rVV10 gives rhombohedral C$_{4}$Cl$_{3}$CoO$_{4}$Si (space group R3) (+0.75% uniaxial strain along [11-20]) a theoretical band gap of 3.37 eV.
GW (G0W0 from PBEsol) predicts that trigonal AlGeTe$_{3}$ (space group P$\bar{3}$1m) (on the lattice of InGeTe3) has a theoretical band gap of 1.24 eV.
DFT-HSE06 predicts that KAg2PCl6 (space group R3) has an electron band mass of 1.00 m0.
EAM (force field) predicts that tetragonal Zr$_{4}$Cu$_{3}$ (space group I4/mmm) has a wavenumber of the lowest-lying optical phonon at the Brillouin zone centre (negative if imaginary) of 73.13 1/cm.
DFT-HSE06 gives Ba2TiO3F2 (space group P4/nmm) a formation energy of -3.51 eV atom⁻¹.
MS-PBEl predicts that cubic CsRbV$_{2}$N$_{4}$ (space group F$\bar{4}$3m) (-1.2% biaxial strain in the (001) plane) has a theoretical smallest direct gap of 0.717 eV.
rVV10 gives monoclinic C$_{12}$F$_{8}$N$_{4}$S$_{2}$ (space group C2/m) (at 3 GPa) an atomic volume of 11.2 Å³/atom.
r2SCAN+D3(BJ) gives triclinic C$_{10}$H$_{8}$ClN$_{3}$ (space group P$\bar{1}$) a wavenumber of the lowest-lying optical phonon at the Brillouin zone centre (negative if imaginary) of 30.94 1/cm.